A surface In atom (bonded to 3 P, and to As of the adsorbate; 0.5 Å below the adsorbate-free surface's top heavy atom) beside intact adsorbed AsH3 on bare, unpassivated (110) InP (adsorption density 0.68 nm⁻²) was studied in HSE06 ΔSCF on r2SCAN+rVV10 geometries (remark: its lab check passed, but had no case like this), where its XPS chemical shift of In 3d5/2 from the substrate component equals 0.15 eV.